Computed values

At the r²SCAN+rVV10 level, Cl₈K₃Na₃Pb in R-3m, no. 166 shows an effective mass of holes in the a–b plane of 2.6 m_0 and a hole effective mass along [001] of 9.2 m_0.
According to r²SCAN, LiN₆Na₃Np₂ in C2/m, no. 12 has an average volume per atom of 13.5 Å³/atom.
At the r²SCAN level, Th3AuC in Cmcm shows an ε1 at 633 nm of -9.8 and an optical dielectric constant (imaginary part, 633 nm) of 21.
According to r²SCAN, La₂Ni₃Zn₂ in C2/m, no. 12 has an electric field gradient (EFG) Vzz at lanthanum nuclei of 8.94 ×10²¹ V/m², a (Vxx − Vyy)/Vzz at the La site of 0.06, a La quadrupolar coupling constant CQ (absolute value) of 44.5 MHz, a highest La NQR frequency of 9.54 MHz, an electric field gradient (EFG) Vzz at zinc nuclei of 4.56 ×10²¹ V/m² and a (Vxx − Vyy)/Vzz at the Zn site of 0.81.
At the r²SCAN level, MgNi₅Zn₄ in P4/mmm, no. 123 shows a CIELAB lightness L* of 80, a colour parameter a* of -2, a CIELAB b* of 15 and a CIELAB chroma C* of 15.
According to r²SCAN, Hf₂RhV₃ in R-3m, no. 166 has an elastic stiffness constant C11 of 265 GPa, an elastic stiffness constant C12 of 126 GPa, an elastic stiffness constant C13 of 146 GPa, an elastic stiffness constant C33 of 294 GPa, an elastic stiffness constant C44 of 84.8 GPa and an elastic stiffness constant C14 of 11.6 GPa.
At the r²SCAN level, Ni₁₂P₇Tm₂ in P-6, no. 174 shows a mean Tm Bader volume of 13.4 Å³, a mean Ni Bader volume of 10.5 Å³ and a mean P Bader volume of 14.3 Å³.
According to r²SCAN+U, AlBa₂F₁₁V₂ in P3₂, no. 145 has an elastic stiffness constant C15 of 2.7 GPa.